Computed values

formula, case, functional, remark, (+/−) level's depth below the conduction band minimum [eV], EC − ε(+1/-1) after any downhill hop in each charge state [eV]
interstitial H in amorphous InGaZnO4 of low density (5.53 g/cm³), mean over sites, DD-PBE0, "a learned potential made the glass; not checked against measurements; some of its traps are shallow in r2SCAN, and may ionise in a larger cell", -0.03, -0.05